Calculated properties

zero-bias junction of FE Hf₀.₅Zr₀.₅O₂(001) (Pca2_1) with Ti-terminated TiN(111) on both sides, 8 cation planes thick, ordered alloy, rock-salt TiN strained to fit the film, abrupt single-domain model, polarization counted from cubic fluorite, with V in place of all the outermost cations and 1/2 O added for each outermost cation at its top interface, polarized toward the top interface, at the interface that the polarization points away from; r²SCAN+rVV10 (remark: not checked against measurements); areal density of Hf(film)–Ti(electrode) contacts 13.9 per nm²; shortest Hf(film)–Ti(electrode) distance 2.96 Å; mean contact distance between the film's hafnium and the electrode's titanium atoms 3.48 Å
zero-bias junction of FE HfO₂(001) (Pca2_1) with Ti-terminated TiN(111) on both sides, 8 cation planes thick, rock-salt TiN strained to fit the film, abrupt single-domain model, polarization counted from cubic fluorite, with 1/2 O added and 1/2 H added for each outermost cation at its top interface, polarized toward the top interface, at the interface that the polarization points toward; r²SCAN+rVV10 (remark: not checked against measurements); areal density of Hf(film)–Ti(electrode) contacts 29.3 per nm²; shortest Hf(film)–Ti(electrode) distance 2.82 Å; mean contact distance between the film's hafnium and the electrode's titanium atoms 3.42 Å